First-principles data

a-ZrO₂/a-Al₂O₃ stack, Zr atom (bonded to 6 O at 2.03 to 2.22 Å; 3.3 Å from the defect's centre; 3.7 Å into the amorphous ZrO2 from the interface) at an O vacancy (charge -2; 4.2 Å into the amorphous ZrO2 from the interface) in a stack
functional: HSE06 hybrid DFT
remark: one small model of the interface
net charge on Zr from ground-state IAO population analysis: 1.32 e